Computed values

crystal	system	functional	ΔH_298K for the reaction [eV]
MoF5(g) + 5/3 (CH3)2NNH2(g) = Mo(s) + 5/3 CH3NCH2(g) + 5/6 N2(g) + 5 HF(g)	-	CCSD(T) with measured sublimation enthalpies	-1.13
reaction Ru(cymene)(tmm)(g) + 14 NH3(g) → Ru(s) + 14 HCN(g) + 24 H2(g)	cymene: p-cymene, tmm: trimethylenemethane	CCSD(T) with measured sublimation enthalpies	24.14